Calculated properties

NaVMo2O8 [C2/m] / r2SCAN+U shifted to the HSE06 gap / refractive index at 20° from [001] at a wavelength of 589 nm: 2.07 / refractive index at 589 nm in a direction 18° from the a axis: 2.10 / nb(589 nm): 2.13